PBEsol+U run on zinc monoarsenide (ZnAs) (Pbca), (001)-oriented surface, 11.5-Å-thick slab finished: conduction band minimum below the vacuum level = 4.16 eV
rSCAN run on corundum-type indium sesquioxide (0001) (R-3c), 9.6-Å-thick slab finished: conduction band minimum below the vacuum level = 4.63 eV [experimental value: In2O3 (Ia-3): electron affinity = 4.5 eV]
HSE06@PBE run on monoclinic GaAlO3 (001), 16.5-Å-thick slab finished: conduction band minimum below the vacuum level = 4.68 eV
PBE0@PBE run on Sn2NBr (Pmn21), 2D slab, layer count 1 finished: conduction band minimum below the vacuum level = 4.40 eV
r2SCAN run on T2-MgAl2C2 (10-11), 7.9-Å-thick slab finished: conduction band minimum below the vacuum level = 1.91 eV
r2SCAN run on MgSn2GeO4, 2D slab (remark: doubtful) finished: conduction band minimum below the vacuum level = 2.74 eV
optB88-vdW run on zinc-blende carborundum (110), 10.9 Å film with H-terminated surfaces finished: conduction band minimum below the vacuum level = 3.26 eV
PBEsol run on Al4GeO8 (001) (C2/m), 7.6-Å-thick slab finished: conduction band minimum below the vacuum level = 4.80 eV
HSE06@PBE run on SnSiO4 (100) (P-421m), 4.5-Å-thick slab finished: conduction band minimum below the vacuum level = 4.99 eV
HSE06@PBE run on InGaSe2 (R3m), sheet, 1 layer (remark: doubtful) finished: conduction band minimum below the vacuum level = 4.10 eV
PBE run on SnGeSeTe (11-20) (R3m), 4.2-Å-thick slab finished: conduction band minimum below the vacuum level = 3.87 eV
PBE+D3(BJ) run on GeSiO4 (001) (P21), 14.1-Å-thick slab finished: conduction band minimum below the vacuum level = 5.15 eV